First-principles data

dissociative electron ionisation of an isolated RuF(CO)$_3$ molecule giving neutral Ru(CO)$_3$, F⁺ and 2 outgoing electrons; PBE0-D3(BJ)//ωB97X-D3(BJ) (remark: not checked against measurements); minimum energy thermochemically required for the reaction at 0 K: 21.57 eV
β-trisilicon tetranitride, Cr$_{Si}$ center, charge +1, spin 1/2, about Cs symmetry, nucleus: Si with 4 N at 1.72 to 1.77 Å, 3.06 Å from the atom with the most spin; DD-PBE0 on HSE06 geometries; site spin magnetisation (Voronoi-cell integration): 0.003 electrons
Al3Sc in Pm-3m, Mn on Al's site at the antiphase boundary on (111), with a shift of 1/2[1-10]; RPBE on r²SCAN geometries (remark: not checked against measurements); E$_{seg}$ at the site nearest the fault plane, negative for binding: 0.088 eV; minimum segregation energy among sites near the fault, negative if attractive: -0.346 eV
substitutional Mg on an Ga site near the amorphous Al$_2$O$_3$/amorphous InGa$_3$Zn$_2$O$_8$ interface, 2.3 angstroms inside the InGa$_3$Zn$_2$O$_8$ (amorphous) from interface 1; TASK (remark: one site in one model; shallow levels aren't counted); stable charge state at the VBM of amorphous InGa$_3$Zn$_2$O$_8$: 0.00 e; stable charge state at the CBM of amorphous InGa$_3$Zn$_2$O$_8$: -1 e
amorphous In-Ga-Zn oxide (In:Ga:Zn = 1:3:6), O atom (bonded to 1 In, 1 Ga and 1 Zn; 3.02 Å from the defect) at an O vacancy holding one H (charge +1; as H on metal; the missing O was bonded to 1 Ga and 3 Zn; nearest metals Zn at 1.8 Å, Zn at 1.9 Å, Zn at 2.3 Å, Ga at 2.8 Å and Zn at 3.3 Å); HSE06 on r²SCAN geometries (remark: such values missed their lab check; a learned potential made the glass); NQCC C_Q for ¹⁷O: 5.49 MHz
Ir(111) substrate with a pseudomorphic Co coating; RPBE (remark: the same calculation in r2SCAN+rVV10 missed its lab check on wetting); incremental formation energy per atom of layer 1 vs. unstrained bulk metal (negative values indicate wetting): 0.13 eV; differential formation energy per atom of monolayer 2 (reference: unstrained bulk metal): 0.00 eV; differential formation energy per atom of monolayer 3 (reference: unstrained bulk metal): 0.23 eV; difference in surface energy between the 1 ML-covered and clean substrate, film atoms referenced to the bulk metal: 0.33 J m-2; −E$_{ads}$ per atom for the first monolayer, relative to free atoms (positive = bound): 4.22 eV; first-monolayer subsurface energy relative to the surface overlayer, per atom (negative if burial is favoured): -0.23 eV
bare Cu(111), inhibitor layer of bis(dimethylamino)dimethylsilane (bound by SiMe2(NMe2)2 → SiC6H17N2* + ½ H2), 1.48 nm² cell; RPBE//r²SCAN+rVV10 (remark: r2SCAN+rVV10 missed its lab check on layers' densities and losses; the full layer is unfavourable at 200 °C and 100 Pa; this layer may not form); reaction energy per molecule for raising the grafting density from 1.3 to 2 nm⁻²: 2.81 eV; reaction energy per molecule for raising the grafting density from 2 to 2.7 nm⁻²: 0.62 eV
cobalt disilicide in Fm$\bar{3}$m, cubic, interstitial Mn (Mn$_{i}$) diffusion; r2SCAN; Bader atomic charge of manganese in the transition-state configuration: 0.28 e; magnetic moment of Mn at the transition state: 2.80 Bohr magnetons; relaxation volume ΔV$_{rel}$ at the transition state: 12.8 Å³; d$_{min}$(Mn-Si) at the TS: 2.26 angstrom; d$_{min}$(Mn-Co) at the TS: 2.84 angstrom
oxygen interstitial (O_i) in amorphous Ga-Zn oxide with Ga:Zn = 2:1, site whose relaxed geometry at charge 0 is a peroxide anion, cation neighbors Ga at 2.04 and 2.21 Å for one O, Zn at 1.94 Å and Ga at 2.03 Å for its partner; HSE06 (remark: a learned potential made the glass; not checked against measurements, and a related check on crystals missed; one site in one model); trap level E$_t$ − E$_v$ (2−/0): 1.58 eV
beta-LiSn in I4$_1$/amd, tetragonal, r2SCAN-optimized geometry; PBEsol + Boltzmann transport with a constant mean free path (remark: not checked against measurements); [ρ(B) − ρ(0)]/ρ(0) (orbital, B ⊥ J, mean of three axes, Bλ = 100 T nm): 4.3 %; [ρ(B) − ρ(0)]/ρ(0) (orbital, B ⊥ J, mean of three axes, Bλ = 1000 T nm): 95 %; orbital LMR at B × MFP = 100 T nm (mean of three axes): 2.5 %; orbital LMR at B × MFP = 1000 T nm (mean of three axes): 36 %
bixbyite indium sesquioxide in Ia$\bar{3}$, cubic, Ca$_{In}$ center, charge +1, spin 1, on the In site with 6 O at a mean 2.18 Å, about Ci symmetry, nucleus: In with 5 O at 2.08 to 2.21 Å, 2.55 Å from the atom with the most spin, mean of 2 alike; HSE06 (remark: a lower, rearranged state exists); C$_Q$(¹¹⁵In): 112 MHz; EFG asymmetry parameter η: 0.47; site spin magnetisation (Voronoi-cell integration): -0.007 electrons; atomic s spin population ρ$_s$ (PAW sphere): -0.009 electrons; integrated p spin density inside the atomic PAW sphere: -0.008 electrons; d-projected spin magnetization within the atom's PAW sphere: 0.007 electrons
Al(CH$_3$CH(CH$_2$)CH$_3$)2Cl adsorbate on the aluminum-terminated (110) face of gamma-TiAl; r²SCAN+rVV10//rev-vdW-DF2 (remark: the same calculation in rev-vdW-DF2 missed its lab check; some starts fell apart, so it may be short-lived; the slab's lower magnetic state isn't used); chemisorption or physisorption energy (negative if bound): -1.67 eV; ΔE$_{form}$ (ref. Al(s), CH$_4$(g), HCl(g), H$_2$(g)): 2.95 eV
a-HfO$_2$ slab with 6.7 surface OH per nm², tricarbonyl(trimethylenemethane)ruthenium adsorbed on a full inhibitor layer of bis(dimethylamino)dimethylsilane (bound by SiMe2(NMe2)2 + H* → SiC4H12N* + C2H7N; 1.7 per nm²), less one molecule per cell,, cell footprint 1.19 nm², gas pressure set to 10 Pa; transition-state theory on rev-vdW-DF2//r²SCAN+rVV10 (remark: not checked against measurements; one patch of a glass that a learned potential made; with estimated vibrations); log10 of the equilibrium fractional coverage of the molecular (non-dissociated) precursor state at 250 °C, ignoring its reactions: -5.9
non-crystalline Ga-Zn oxide of metal composition Ga:Zn = 5:1, Ga atom (bonded to 4 O; 3.35 Å from the defect) at an O vacancy (charge 0; the missing O was bonded to 2 Ga and 1 Zn; nearest metals Ga at 1.6 Å, Ga at 1.8 Å, Zn at 2.5 Å, Ga at 3.0 Å and Ga at 3.3 Å); r2SCAN (remark: not checked against measurements; a learned potential made the glass; with the core hole its sign may differ); initial-state gallium 1s core-electron binding energy minus its mean value in the film without defects: 0.13 eV; initial-state Ga 1s core-level binding energy shift relative to the same atom in the defect-free structure: -0.02 eV
amorphous InGaZnO$_4$ generated with a cooling rate of 270 K/ps, In atom (bonded to 5 O; 3.71 Å from the defect) at an O vacancy (charge 0; the missing O was bonded to 2 In and 2 Zn; nearest metals In at 1.4 Å, Zn at 2.0 Å, Zn at 2.0 Å, Zn at 3.3 Å and Ga at 3.3 Å); r2SCAN (remark: such values missed their lab check, which had only other elements; a learned potential made the glass; the structure isn't a minimum in HSE06; includes a lasting rearrangement of the glass); ¹¹⁵In quadrupolar coupling constant C_Q: -243 MHz; EFG asymmetry parameter η: 0.28
AlN(0001), with NH2 on three in four of the top Al atoms and NH3 on the rest, B atom (bonded to 3 F, and to N of the surface) of intact adsorbed BF3, coverage 1.00 per nm²; HSE06 ΔSCF on r²SCAN+rVV10 geometries (remark: its lab check passed, but had no case like this; the slab has an unscreened polarization field; the slab's own field lowers the top's lines by roughly 0.55 eV against the substrate's); B 1s core-level binding energy (CLBE, from the surface's pre-adsorption vacuum level, aligned to one measured peak): 197.49 eV
SiH$_2$Cl$_2$ adsorbed on clean Ge(100)-(2×2), primitive cell, buckled dimers, coverage 0.78 per nm², reacted: split into SiH2Cl (on Ge) and Cl (on Ge), 1 Si-Cl bond opened; ωB97M-V//r²SCAN+rVV10 (remark: the same calculation in r2SCAN+rVV10 missed its lab check; other products may be lower); ΔE$_{ads}$, reactive, from the gas phase (exothermic < 0): -1.68 eV
short-circuited RhAl(110)/Hf$_{0.5}$Zr$_{0.5}$O$_2$(001)/RhAl(110) capacitor with a ferroelectric Pca2_1 film, 8 cation layers, ordered cation arrangement, CsCl-type RhAl pseudomorphic to the film, single ferroelectric domain, abrupt junctions, P relative to centrosymmetric cubic fluorite; r²SCAN+rVV10 (remark: this method missed its lab check; includes any change in the interface's bonding); n-type SBH difference between polarization states (away from minus toward the electrode): -0.42 eV; electron barrier change ΔΦ$_n$ upon switching, scaled to the thick-film limit (polarization away from the electrode minus toward it): -0.37 eV; effective charge-screening length l$_{eff}$: -0.030 angstrom
elementary step BHN(C(CH$_3$)(NCH$_3$))(CH$_3$)* → BN(C(CH$_3$)(NCH$_3$))(CH$_3$)* + H* on the (0001) surface of ruthenium; RPBE//rev-vdW-DF2 (remark: not checked against measurements); Δ$_r$E for separately adsorbed species: -0.50 eV
CuAu-ordered GaAlAs$_2$, Li$_{Ga}$ center, atomically ordered alloy; r2SCAN; unpaired-spin count for q = -1: 1; unpaired-spin count for q = -2: 0.0; Li local moment for q = -1 (PAW sphere): 0.01 Bohr magnetons
monoclinic ZrO2 in P21/c, Os on Zr's site, net spin 1 μB at charge -1 and 0 μB at charge -2; r2SCAN (remark: such energies were too low in their lab check); vertical defect-to-conduction-band transition energy, initial charge -2: 1.53 eV
Hf$_{0.5}$Zr$_{0.5}$O$_2$:Zn (Pca2₁, 3.12% cation-site substitution, 1.56% of O sites vacant for charge balance), (001) epitaxial film, +2% biaxial strain, alloy modeled by one Zr$_{16}$Hf$_{15}$ZnO$_{63}$ SQS; r²SCAN+rVV10; average Z*$_{Born}$(Zn): 2.37 e; average Z*$_{Born}$(Hf): 5.22 e; average Z*$_{Born}$(Zr): 5.29 e; average Z*$_{Born}$(O): -2.62 e
gallium and tantalum co-doped HfO$_2$, antipolar orthorhombic phase (Pbca), at 12.5% and 12.5% of cation sites, respectively, fully relaxed, single Hf$_{24}$Ga$_4$Ta$_4$O$_{64}$ SQS; HSE06 on r²SCAN+rVV10 geometries (remark: not checked against measurements); energy difference from the polar Pca2_1 phase, E − E(Pca2_1): 23.5 meV per formula unit
polar orthorhombic (Pca21) Hf0.5Zr0.5O2 with Ca on 3.12% of the cation sites and compensating vacancies on 1.56% of the O sites, (001) film at 0% biaxial strain, one quasi-random Zr16Hf15CaO63 cell; r²SCAN+rVV10; average effective coordination number of Ca: 5.9; average bond length l$_{av}$ of Ca: 2.298 angstrom; average effective coordination number of Hf: 6.7; average bond length l$_{av}$ of Hf: 2.129 angstrom; average effective coordination number of Zr: 6.6; average bond length l$_{av}$ of Zr: 2.143 angstrom
θ-aluminium oxide in C2/m, monoclinic, F$_{O}$–N$_{O}$ center, lowest-energy configuration for each charge state; DD-r²SCAN (remark: not checked against measurements); lowest principal value of the force dipole tensor at defect charge q = 0 (positive when it dilates the crystal): 4.4 eV; middle principal value of the elastic dipole tensor P$_{ij}$ at q = 0 (positive = expands the crystal): 5.7 eV; elastic dipole tensor, max. principal value (q = 0, > 0 for expansion): 6.8 eV
the reaction SiICH3* → CH3* + SiI* on Si-terminated C54-TiSi2(111); rev-vdW-DF2 (remark: this method missed its lab check); reaction barrier measured from the adsorbed reactant: 1.31 eV
NH$_2$(ads) layer on hex-MoSi$_2$(10$\bar{1}$1) (Si-term.), supercell area of 1.07 nm²; RPBE//rev-vdW-DF2 (remark: not checked against measurements; the surface itself rearranges); average formation energy per adsorbate with respect to NH$_3$ and H$_2$ gases, 7.5 adsorbates/nm²: -0.33 eV; average formation energy per adsorbate with respect to NH$_3$ and H$_2$ gases, 9.4 adsorbates/nm²: -0.24 eV; average formation energy per adsorbate with respect to NH$_3$ and H$_2$ gases, 11.2 adsorbates/nm²: -0.18 eV; average formation energy per adsorbate with respect to NH$_3$ and H$_2$ gases, 12.2 adsorbates/nm²: -0.12 eV; average formation energy per adsorbate with respect to NH$_3$ and H$_2$ gases, 13.1 adsorbates/nm²: 0.02 eV
gaseous ScHEt2, name: diethylhydridoscandium; binary-encounter-Bethe (BEB) theory on Hartree-Fock orbitals with an ωB97M-V threshold (remark: not checked against measurements; Hartree-Fock's electronic state may differ from DFT's); maximum total electron-impact ionization cross section: 15.7 Å²; electron ionization (EI) cross-section peak energy: 70 eV
thermal ALD of Ir on Ir(111) from IrH(CO)4, then O3, doses: 10 Pa for 2 s then 100 Pa for 10 s, with 5 s purges; a mean-field microkinetic model on rev-vdW-DF2 (worse than guessing on published processes) (remark: this model missed its lab check; the model has no sink for the precursor's carbon, so any that stays limits growth; no sign that the precursor is stable; saturation is unsure, as dense layers rebuild the surface; the film may be impure); high-temperature end of the ALD window for a scan from 50 to 400 °C: 75 °C
gas-phase reaction [InBr]2 → 2 InBr; a collision-limit estimate on PBE0-D3(BJ) (remark: not checked against measurements); log10 k$_∞$ (s⁻¹), upper bound, 200 °C: 6.9; log10 k$_∞$ (s⁻¹), upper bound, 300 °C: 8.6; log10 k$_∞$ (s⁻¹), upper bound, 400 °C: 9.8
amorphous SiO2 with 4.1 OH per nm², MoCl5 adsorbed on a full inhibitor layer of ethanol (bound by EtOH + OH* → C2H5O* + H2O; 3.4 per nm²), less one molecule per cell,, 1.45 nm² cell; transition-state theory on HSE06-D3(BJ)//r²SCAN+rVV10 (remark: not checked against measurements; one patch of a glass that a learned potential made; the slab has a lower form; with estimated vibrations); Arrhenius activation energy E$_a$,des for desorption of the intact molecule, T = 400 °C: 1.06 eV; log10(k$_{des}$/s⁻¹) for molecular desorption at 250 °C: 7.4; log10(k$_{des}$/s⁻¹) for molecular desorption at 400 °C: 9.7; log10(k$_{des}$/s⁻¹) for molecular desorption at 550 °C: 11.1
amorphous In-Ga-Zn oxide (In:Ga:Zn = 1:4:1), O atom (bonded to 3 Ga; 3.04 Å from the defect) at an O vacancy (charge 0; the missing O was bonded to 1 In and 1 Ga; nearest metals Ga at 1.6 Å, In at 1.7 Å, Ga at 2.8 Å, Zn at 3.0 Å and Ga at 3.7 Å); LAK on r²SCAN geometries (remark: such values missed their lab check; a learned potential made the glass); NQCC C_Q for ¹⁷O: -3.66 MHz